According to DFT (PBEsol), In2MgCa (Fm-3m) has a longitudinal wave speed cL in a polycrystal of 3.747 km/s, a polycrystalline shear wave velocity of 2.058 km/s and a Debye temperature from elastic constants of 234.9 K.
At the r2SCAN+D3(BJ)-ATM level, AuSbS2 (Pnma) shows a formation enthalpy of -0.1 eV atom⁻¹.
At the SevenNet-l3i5 (machine-learned potential) level, Co2GaGe2 (P-3m1) shows an isotropic shear modulus μ (Hill approximation) of 37.78 GPa, a Young's modulus (Voigt–Reuss–Hill average) of 103.0 GPa, an elastic tensor component C11 of 167.4 GPa, an elastic tensor component C12 of 84.60 GPa, an elastic tensor component C13 of 92.25 GPa and an elastic tensor component C33 of 290.2 GPa.
According to SevenNet-l3i5 (machine-learned potential), Mo3Nb5 (P4/mmm) (+2% biaxial strain in the (100) plane) has an atomic volume of 18 Å3/atom.
At the r2SCAN meta-GGA level, Sr2GeSe3 (P-3m1) shows a formation enthalpy of -1.6 eV atom⁻¹.
At the DFT (PBEsol) level, Zn3Al (R-3m) (+3% biaxial strain in the (0001) plane) shows an electronic density of states near the Fermi level (within about 0.2 eV) of 0.281 states/eV per atom.
At the r2SCAN meta-GGA level, V3Au2 (I4/mmm) shows an electronic density of states near the Fermi level (within about 0.2 eV) of 0.723 states/eV per atom.
At the MVS level, AgYSe2 (C2/m) shows a conduction-band effective mass of 0.78 m0.